- TiPdAuAl (F-43m): r2SCAN meta-GGA CIE 1976 lightness 70, redness (a*) -2, CIE b* -1, chroma (C*ab) 2